NbWS2Se2 [Pm, monoclinic] by DFT (LDA) → density of states within about 0.4 eV of the Fermi level 0.441 states/eV per atom